Computed values

r²SCAN+rVV10 run on CdTh3Pa2Te4 (P4/mmm) finished: site magnetic moment (max.) = 1.53 Bohr magnetons, saturation magnetization = 0.00 T, abs((N_↑ − N_↓)/(N_↑ + N_↓)) at E_F = 0.00 %, energy gain of the FM state over the most stable alternative spin configuration = -25 meV per magnetic atom
r²SCAN+rVV10 run on chromium tritelluride (P-31m) finished: site magnetic moment (max.) = 3.20 Bohr magnetons, saturation magnetization = 0.00 T, energy gain of the FM state over the most stable alternative spin configuration = -169.3 meV per magnetic atom